CsAgCl2 (Cmcm)
functional: r2SCAN+rVV10
mean Cs on-site force constant: 28 N/m
mean Ag on-site force constant: 44 N/m
mean Cl on-site force constant: 47 N/m

ordered Mg0.5Zn0.5Se (Pmn21)
functional: r2SCAN+rVV10
F_vib including zero-point energy at 50 K: 31 meV/atom
F_vib including zero-point energy at 100 K: 27 meV/atom
F_vib including zero-point energy at 200 K: 7 meV/atom
F_vib including zero-point energy at 298 K: -24 meV/atom
F_vib including zero-point energy at 600 K: -161 meV/atom
F_vib including zero-point energy at 1000 K: -401 meV/atom

CuCdAlTe3 (Cm)
functional: r2SCAN and r2SCAN+rVV10
nb: 2.858
RI for light linearly polarised in the direction θ = 54° (from z), φ = 0° (from x): 2.914
RI for light linearly polarised in the direction θ = 36° (from z), φ = 180° (from x): 2.932

BaSb2O6 (P-31m), electrons
functional: r2SCAN + spin-orbit coupling
Seebeck coefficient S at T = 900 K and doping concentration 1e+18 cm⁻³: -536 uV/K
Seebeck coefficient S at T = 900 K and doping concentration 1e+19 cm⁻³: -339 uV/K
Seebeck coefficient S at T = 900 K and doping concentration 1e+20 cm⁻³: -158 uV/K